DFT results

Q: What does PET-OMAD-S (machine-learned potential) give for WTaS2Se2 (space group P3m1, trigonal) (remark: doubtful: it includes the strain energy of another functional's geometry)?
A: The formation energy per atom is -0.85 eV atom⁻¹.

Q: What does GFN1-xTB (tight binding) give for Nb2SSe3 (space group P3m1, trigonal) (remark: without LO-TO splitting)?
A: The highest optical phonon frequency at Γ is 319 cm^-1.

Q: What does DFT (LDA) give for SnCoLa2O6 (space group Fm-3m, cubic) (at 5 GPa)?
A: The electronic density of states near the Fermi level (within about 0.2 eV) is 0.157 states/eV per atom and the largest single-site spin moment (m_max) is 0.000 Bohr magnetons.

Q: What does DFT-PBE give for ZrSiC2 (space group P6_3mc, hexagonal)?
A: The formation energy per atom is -0.03 eV atom⁻¹.